amorphous InGaZnO4 of low density (5.24 g/cm³), O atom (of a hydroxyl; neighbours Zn at 2.20 Å (which has 4 O), In at 2.21 Å (5 O), In at 2.26 Å (5 O); H at 0.975 Å; 0.97 Å from the defect) at interstitial H (charge +1; as a hydroxyl; nearest metals Zn at 2.6 Å, In at 2.6 Å, In at 2.7 Å, Zn at 2.9 Å and Zn at 3.1 Å)
functional: HSE06 on r2SCAN geometries
remark: such values missed their lab check; a learned potential made the glass
¹⁷O quadrupolar coupling constant C_Q: -5.87 MHz
η (EFG): 0.54